Simulation summary

Y4ZnAl3 (110) (P4/mmm), 5.0 Å thick
functional: HSE06 hybrid DFT
remark: doubtful: it includes the strain energy of another functional's geometry
surface energy: 1.1 J/m2

InSnTe (R-3m), sheet, 2 layers
functional: PET-OMAD-S+D3(BJ) (machine-learned potential)
cleavage energy: 0.5 J/m2

Sr2Ag5Zn5 (Pmmm), Zr_Sr (next to 10 Ag and 8 Zn), 1/4 substitution
functional: N12
density of states within about 0.4 eV of the Fermi level: 0.489 states/eV per atom

scheelite-type YVO4, H_O, 12.5% H doping
functional: B3LYP
calculated widest gap near the Fermi level: 2.875 eV
calculated gap between filled and empty levels: 2.875 eV
net spin moment of the cell: 1 μB
largest spin moment on one atom: 0.690 μB
lab value: undoped YVO4 (I41/amd): optical gap 4.0 eV (absorption edge, approximate)